Computed values

WC run on Ti5CN4 (space group R-3m), O substituting for N (site 2 of 2), 25% O finished: average DOS within approximately ±0.4 eV of the Fermi level = 0.451 states/eV per atom
DFT-PBE run on ZrAl₃ (space group C2/m, #12) finished: average DOS within approximately ±0.4 eV of the Fermi level = 0.266 states/eV per atom
optB88-vdW run on NbWS₄ (space group P6̄m2, #187), tantalum on the niobium site, 25% Ta finished: average DOS within approximately ±0.4 eV of the Fermi level = 0.356 states/eV per atom
DFT-r2SCAN run on Pd₂Si (space group Pnma, #62), gold on the palladium site (4-fold site), 1 in 16 finished: average DOS within approximately ±0.4 eV of the Fermi level = 0.170 states/eV per atom
DFT-r2SCAN run on LiCdC₁₂ (space group P6/mmm, #191) finished: average DOS within approximately ±0.4 eV of the Fermi level = 0.123 states/eV per atom
vdW-DF-cx run on Mo₆IrNi (space group Pm3̄, #200) finished: average DOS within approximately ±0.4 eV of the Fermi level = 1.107 states/eV per atom
DFT-PBE run on Ta₃NbC₃Si (space group Immm, #71), neutral vacancy on the tantalum sublattice (next to 5 C and 1 Si), 32-atom cell finished: average DOS within approximately ±0.4 eV of the Fermi level = 0.384 states/eV per atom
DFT-PBEsol run on Co₂AgCu (space group P1, #1) finished: average DOS within approximately ±0.4 eV of the Fermi level = 0.971 states/eV per atom, electron spin polarization in an energy window around EF = -65.55 %, maximum spin magnetic moment on a single atom = 1.665 μ_B